Simulation summary

When the (112) surface of BaGa2B2O7 (Cmcm) is calculated with DFT-r2SCAN, the surface energy is 0.99 J/m2.